At the r2SCAN+rVV10 level, a free-standing (-101) film of 8 cation layers cut from monoclinic (P21/c) HfO2 (at +3% biaxial strain, bare) (remark: not checked against measurements) shows a γ_surf (mean of both faces, relative to the equally strained crystal) of 1.66 J/m2, an energy with respect to strain-free monoclinic bulk (P21/c) of 551.5 meV per cation, an E_bulk(parent crystal, same strain) − E_bulk(monoclinic P21/c, unstrained) of 75.2 meV per cation and an absolute value of the vacuum-level discontinuity across the film of 0.00 eV.

At the r2SCAN+rVV10 level, an M-phase (P21/c) ZrO2 (100) film with 5 layers of metal ions and vacuum on both sides (bare) (remark: not checked against measurements) shows a γ_surf (mean of both faces) of 2.18 J/m2, an E − E(bulk monoclinic P21/c) of 752.5 meV per cation and an absolute value of the vacuum-level discontinuity across the film of 0.27 eV.

According to one-shot HSE06 on r2SCAN+rVV10 orbitals and geometries, a free-standing rutile (P42/mnm) TiO2(101) slab with 6 cation layers (2×1 cell, with 2 × (O added as a peroxide) on each face per 50 Å² cell) (remark: not checked against measurements) has a γ_surf (mean of both faces, relative to the crystal and free O2 at 0 K) of 1.45 J/m2, an energy of the peroxide-bearing film minus that of the bare film and the O2 consumed, per added O of 0.544 eV and an ionisation potential shift relative to the clean slab (measured from the bulk valence band maximum, averaged over the two faces) of 0.48 eV.

At the one-shot HSE06 on r2SCAN+rVV10 orbitals and geometries level, a free-standing (010) film of 6 cation layers cut from polar orthorhombic (Pca21) Hf0.5Zr0.5O2 (polar axis c, Hf and Zr in alternate planes, with 3 H2O taken up on each face per 27 Å² cell) (remark: the same calculation in r2SCAN+rVV10 missed its lab check) shows a γ_surf (mean of both faces, relative to the crystal and free H2O at 0 K) of -0.27 J/m2 and an integral adsorption energy per H2O, starting from the uncovered film (negative for exothermic uptake) of -1.160 eV.

According to one-shot HSE06 on r2SCAN+rVV10 orbitals and geometries, a free-standing (110) film of 10 cation layers cut from zinc blende (F-43m) ZnO (indexed on a 4.5 × 4.5 × 4.5 Å cell, bare) (remark: not checked against measurements) has a γ_surf (mean of both faces) of 1.03 J/m2, a total energy with respect to the bulk wurtzite structure (space group P63mc) of 209.7 meV per cation and an energy of the crystal that it was cut from relative to the bulk wurtzite (P63mc) phase of 22.6 meV per cation.

According to optB88-vdW//rev-vdW-DF2, a (100) slab of nickel monosilicide (NiSi) (Pnma) (outer planes as cut: Si/Si/Ni/Ni at depths of 0.0/0.7/1.6/1.7 Å, axes: 5.2 × 3.4 × 5.6 Å) (remark: not checked against measurements) has a γ_surf (at mid-range chemical potentials) of 2.19 J/m2.

At the r2SCAN+rVV10//rev-vdW-DF2 level, the (110) surface of Mo3Si (Pm-3n) (outer planes as cut: Si2/Mo2/Mo2/Mo2 at depths of 0.0/0.9/1.7/2.6 Å) (remark: not checked against measurements) shows a γ_surf (at mid-range chemical potentials) of 2.51 J/m2.

At the PBEsol on r2SCAN+rVV10 geometries level, an unsupported (0001) slab of corundum-type α-Al2O3 (space group R-3c) containing 8 cation layers (indexed on a 4.8 × 4.8 × 13.0 Å cell, at -2% biaxial strain, bare) (remark: not checked against measurements) shows a γ_surf (mean of both faces, relative to the equally strained crystal) of 2.11 J/m2, an energy relative to the bulk α (corundum, R-3c) phase without strain of 357.8 meV per cation, an energy of the equally strained crystal that it was cut from relative to the bulk α (corundum, R-3c) phase without strain of 49.0 meV per cation and an absolute value of the vacuum-level discontinuity across the film of 0.00 eV.